Within DFT-r2SCAN, Pb3Ge2Se2Te3 (R3m) is found to have a density of 7.211 g/cm³, a mean distance to the nearest neighbour of 2.949 Å, a lattice constant a of 4.333 Å and a mean distance from the Ge site to its 6 nearest neighbours of 3.024 Å.
HfNb2Ti3N6 (P312) was studied in DFT-PBEsol, where its density equals 7.891 g/cm³, its mean distance to the nearest neighbour equals 2.166 Å, its lattice constant a equals 5.119 Å, its lattice constant c equals 5.488 Å and its mean distance from the Ti site to its 6 nearest neighbours equals 2.169 Å.
Ga2AlAsSeS2 (Cm) was studied in DFT-HSE06, where its density equals 3.927 g/cm³, its mean distance to the nearest neighbour equals 2.336 Å, its lattice constant a equals 13.01 Å, its lattice constant b equals 3.792 Å, its lattice constant c equals 6.694 Å and its β of the conventional cell equals 100.0 °.
Within DFT-PBEsol, LuCd2 (P6/mmm) is found to have a density of 9.909 g/cm³, a mean distance to the nearest neighbour of 2.940 Å, a lattice constant a of 4.829 Å, a lattice constant c of 3.318 Å and a mean distance from the Lu site to its 14 nearest neighbours of 3.255 Å.